DFT results

rhombohedral LaY2ScO6 (R3), zirconium-for-yttrium substitution (site 2 of 2), 1 in every 6 substituted | GGA-PBE | lattice constant a 5.809 Å | lattice constant c 14.64 Å | mean distance from the doped site to its 6 nearest neighbours 2.178 Å | change in volume per atom -1.415 %
trigonal ordered In0.25Ga0.75Te (P3m1), tin-for-indium substitution, 1 in every 4 substituted | DFT-LDA | density of states within about 0.4 eV of the Fermi level 0.109 states/eV per atom
tetragonal ordered KBr0.5Cl0.5 (P4/mmm) | GGA-PBEsol | mean electronic relative permittivity 2.496 | long-wavelength refractive index (mean over directions) 1.580 | birefringence (extraordinary less ordinary index) -0.003
YSc2InN4 (I4/mmm) | r2SCAN meta-GGA (remark: doubtful: two programs disagree under PBEsol) | hole mass (harmonic mean over directions) 0.537 m_e
Si | r2SCAN meta-GGA | calculated band gap 0.8 eV; vs observed: band gap 1.14 eV (undoped)
hexagonal RbAu4In6 (P-6m2), copper-for-gold substitution (9-fold site), 25% Cu doping | r2SCAN meta-GGA | density of states within about 0.4 eV of the Fermi level 0.320 states/eV per atom
In2BrI (C2/m) | GGA-PBEsol | bulk modulus 21 GPa
CdSiP2, (11-20) slab, approximately 8 Å thick, indexed in the ordered unit cell, with Sb on the outermost P sites | GGA-PBEsol | electron affinity 4.4 eV
rhombohedral Bi2RuFeO6 (R3) | MACE-MPA-0 (machine-learned potential) | bulk modulus 77 GPa
tetragonal TaZrN (P4/nmm) | GGA-PBE | density of states within about 0.2 eV of the Fermi level 0.663 states/eV per atom
3R-MoSe2, two-dimensional (2D) nanosheet, layer count 1 | DFT-LDA (remark: doubtful: it includes the strain energy of another functional's geometry) | formation energy -0.7 eV per atom
tetragonal Ti2HfCN2 (I4/mmm), neutral titanium vacancy defect, vs. pure elements, 30 atoms/cell | GGA-PBEsol | formation energy 4.2 eV
monoclinic SnGeSi8C10 (Pm) | GGA-PBEsol | density 4.021 g/cm³ | mean distance to the nearest neighbour 1.901 Å | lattice constant a 5.452 Å | lattice constant b 3.145 Å | lattice constant c 13.04 Å | β of the conventional cell 98.01 °
monoclinic Y3In2Al2GaN8 (Cm), calcium-for-yttrium substitution (site 3 of 3), 1 in every 6 substituted | GGA-PBE (remark: doubtful: it includes the strain energy of another functional's geometry) | substitution energy 2.2 eV
orthorhombic FeCoB2 (Pmn21), (100)-oriented surface, 9.0 Å thick film | WC | magnetic moment 0.3 μB per atom
tetragonal NiCu3Al4 (P4/mmm) | GGA-PBEsol | density of states within about 0.4 eV of the Fermi level 0.240 states/eV per atom
orthorhombic TaTi3Si4 (Pmmm) | PW91 | density of states within about 0.4 eV of the Fermi level 0.607 states/eV per atom
rhombohedral MgAg (R-3m), (11-20)-oriented surface, 8.9 Å thick film | EAM (force field) | surface energy 0.7 J/m²
orthorhombic Ba2PdO3 (Immm), fluorine-for-oxygen substitution (next to 1 Pd), 1 in every 15 substituted | GGA-PBEsol | density of states within about 0.4 eV of the Fermi level 0.149 states/eV per atom
monoclinic HfZrTa2Se8 (P2/m) | r2SCAN meta-GGA (remark: doubtful: it includes the strain energy of another functional's geometry) | formation energy -1.2 eV per atom
trigonal ordered In0.25Al0.75P (P3m1), (11-20)-oriented surface, 4.0 Å thick film | GGA-PBE | surface energy 0.6 J/m²
6R-TaS2 (R3m), two-dimensional (2D) nanosheet, 2-layer slab | r2SCAN+D3(BJ)-ATM+SOC | calculated band gap 0.0 eV
trigonal RuFeCl6 (P-31m), neutral iron interstitial, calculated in a cell of 24 atoms | vdW-DF-cx | density of states within about 0.4 eV of the Fermi level 0.836 states/eV per atom | spin polarisation near the Fermi level -34.96 % | net spin moment of the cell 17.77 μB | largest spin moment on one atom 3.612 μB
tetragonal TiAl (P4/nmm), (100)-oriented surface, 5.6 Å thick film | r2SCAN meta-GGA | mean distance to the nearest neighbour 2.697 Å | distance between the film's outermost nuclei 4.391 Å | shortest distance between two atoms 2.652 Å
monoclinic Cd3HgTe3S (Cm) | SevenNet-l3i5 (machine-learned potential) | transverse speed of sound in a polycrystal 1.417 km/s | elastic Debye temperature 146.6 K
rhombohedral MgCN2 (R-3m), neutral oxygen in an interstitial position, vs. pure elements, 32 atoms/cell | r2SCAN meta-GGA | formation energy 1.6 eV
B1 YS | GGA-PBE | lattice constant a 5.527 Å | density 4.758 g/cm³ | mean distance to the nearest neighbour 2.764 Å | shortest distance between two atoms 2.764 Å; vs observed: a = 5.466 Å (NaCl type), density 4.92 g/cm³ (cubic)
LaSb2 (Cmce) | PET-OMat-S (machine-learned potential) | volume 31 Å³ per atom
monoclinic In2GeSiO7 (Cm), magnesium-for-indium substitution, 25% Mg doping | optB88-vdW | calculated widest gap near the Fermi level 2.694 eV | calculated gap between filled and empty levels 0.000 eV
monoclinic HfZr2N3 (C2/m), (010)-oriented surface, 4.8 Å thick film | r2SCAN meta-GGA (remark: doubtful: it includes the strain energy of another functional's geometry) | surface energy 3.0 J/m²
half-Heusler NiMnSb, copper-for-nickel substitution, 25% Cu doping | LDA (VWN) (remark: doubtful: the average over energy may be far from the value at the Fermi level itself, and can even change the other way) | spin polarisation near the Fermi level 19.85 %
orthorhombic Co2Ni2AsP3 (Pmm2) | PET-OMat-S (machine-learned potential) (remark: doubtful: the cell and its end members may not have kept one structure) | energy of mixing from CoNiAs2 and CoNiP2 in the Pmma structure 8.428 meV/atom